We ran HSE on NpMnCsS₃ [P2₁/m] and found that its theoretical band gap is 1.63 eV.
We ran r²SCAN on sodium thiocyanate [Pnma] and found that its hole mass (along b) is 0.82 m_e, its hole mass (along c) is 6.5 m_e and its hole mass (along a) is 11 m_e.
When Al₃Ba₄Ge [Pmm2] is calculated with r²SCAN, the electrons per atom (filled shells, Ge 4p) is 3.8 and the band centre from the Fermi level (filled shells, Ge 4p) is -1.63 eV.
When TaLaAsO [P4/nmm] is calculated with HSE, the sizes of the largest moments within atomic spheres (Ta) is 0.11 μB.
We ran r2SCAN+U on FeGdGeO₅ [Pbam] and found that its net magnetic moment is 0.00 μB/atom.
We ran r²SCAN on NbCs₂OF₅ [I4mm] and found that its electron density of states mass is 22 m_e, its effective density of conduction states at 300 K is 2.6e+21 per cm³, its distance to the next conduction band is 0.80 eV, its hole density of states mass is 31 m_e, its effective density of valence states at 300 K is 4.4e+21 per cm³ and its distance to the next valence band is 0.03 eV.
We ran r²SCAN on Ca8PdAg2 [C2/m] and found that its states at the Fermi level per eV per atom of its element (Ca 3d) is 0.72, its states at the Fermi level per eV per atom of its element (Pd 4d) is 0.094 and its states at the Fermi level per eV per atom of its element (Ag 4d) is 0.034.
We ran r²SCAN on Sr2Cu2In3 [C2/m] and found that its plasma frequency is 4.33 eV, its rms Fermi velocity is 6.40 ×10⁵ m/s, its resistivity times mean free path is 18.9 ×10⁻¹⁶ Ω m², its lowest plasma frequency is 3.49 eV, its highest plasma frequency is 4.84 eV and its resistivity times mean free path along best axis is 15.9 ×10⁻¹⁶ Ω m².